KLaPbF6 (P3) by r2SCAN meta-GGA → effective mass of electrons 1.65 m_e
ClCs3O4Te (P-43m) by MVS → effective mass of electrons 0.70 m_e
CoSiTa (F-43m) by EV93 → effective mass of electrons 1.53 m_e
F2SeTeY2 (C2/m) by r2SCAN meta-GGA (remark: doubtful) → effective mass of electrons 0.51 m_e
BeMg3Te4 (I-42m) by DFT-LDA → effective mass of electrons 0.17 m_e
GaLi2Te4Tl (I-4) by DFT-LDA (remark: doubtful) → effective mass of electrons 0.18 m_e
MgAl2Se4 (P-42m) by r2SCAN meta-GGA → effective mass of electrons 0.23 m_e
BiLaNa2S4 (P2/m) by DFT-LDA (remark: doubtful) → effective mass of electrons 0.38 m_e